According to hybrid DFT (HSE06), the vacancy-Ti pair (V_Sc–Ti_Sc) in cubic Sc2O3 (Ia-3) (lowest-energy state along the hop path) (remark: a rival form or path lies close; not checked against measurements) has a lowest principal value of the force dipole tensor at defect charge q = -2, Fermi level at the top of the valence band (positive when it dilates the crystal) of -1.9 eV, an intermediate principal value of the force dipole tensor (elastic dipole, positive for dilation of the crystal) in the -2 charge state, E_F at the valence band top of 1.7 eV and a most positive principal value of the elastic dipole tensor for charge state -2, Fermi level pinned at the VBM (positive for an expansive defect) of 8.1 eV.
At the DFT (PBEsol) level, randomly placed Cl atoms on Si sites in NiSi (Pnma) (3.1 per 100 lattice sites, or 6% of the Si sites) shows an electronic density of states at the Fermi energy, N(E_F) of 0.33 states/(eV atom).
According to DD-r2SCAN, a substitutional P impurity at the O site in monoclinic Ga2O3 (3-fold Ga-coordinated O site, mean distance 1.91 Å, total magnetic moment 0 μB for q = +3 and 1 μB for q = +2, metastable configuration for q = +3) (remark: it has rearranged away from the named sites; one charge is never the lowest (negative U)) has a configuration-coordinate difference ΔQ between the q = +3 and q = +2 equilibrium geometries of 5.76 amu^½ Å and a largest shift in atomic position between the relaxed +3 and +2 charge states of 0.62 Å.
According to B3LYP-D4/C-PCM with no outer waters, [TeO2(HO2)2(OH)2]²⁻ dissolved in water (octahedral, singlet, ligand bound by 2 O, protonated at O ×2; ligand, in any protonation state: peroxide) has a Te-O(ligand) coordination bond length of 2.103 Å, a Te–O bond length for the oxo ligand of 1.880 Å and a bond length R(Te–OH) of 2.012 Å.
At the r2SCAN+rVV10 on r2SCAN geometries level, an extra Sb atom in amorphous phosphosilicate with eight Si per P (charge state +3, E_F at midgap, averaged over the lowest-energy site of each cell) (remark: not checked against measurements; the glass is a bond-switching model) shows a solution energy relative to bulk Sb of 5.82 eV and an E_sol vs. isolated Sb atom of 3.03 eV.
According to HSE06 ΔSCF on r2SCAN+rVV10 geometries, a C atom (in C2H5O; bonded to 3 H and C) of reacted Si(OEt)4 (split into C6H15FO3Si (with F from the slab, with no bond to the surface) and C2H5O (on Si)) on Si(100)-(2×1), with one F on each dimer atom (coverage 0.85 per nm²) (remark: not checked against measurements; other products may be lower) has a C 1s core-level shift (CLS) relative to C bonded to 3 H and C in gas-phase Si(OEt)4 of -0.35 eV.
According to HSE06 on r2SCAN+rVV10 geometries, a T-phase (P42/nmc) ZrO2 (001) film with 6 layers of metal ions and vacuum on both sides (H2O adsorbed on both surfaces at 4 per 26 Å² each, indexed to lattice parameters 3.6, 3.6 and 5.2 Å) (remark: the same calculation in r2SCAN+rVV10 missed its lab check; the bare film is only metastable; it may have no barrier to the lower form; only metastable) has a reaction energy per H2O taken up by the bare film (negative if exothermic) of -0.712 eV.
At the HSE06 ΔSCF on r2SCAN+rVV10 geometries level, a surface Ti atom (bonded to 2 F and 4 O, and to O of the adsorbate; 1.5 Å below the adsorbate-free surface's top heavy atom) beside intact adsorbed acetic acid on fluorine-terminated anatase TiO2(101) (5.2 terminal F/nm², 5.2 bridging F/nm²) (adsorption density 0.86 nm⁻²) (remark: its lab check passed, but had no case like this; less sure for a transition metal in a compound) shows a XPS chemical shift of Ti 2p3/2 from the substrate component of 0.79 eV.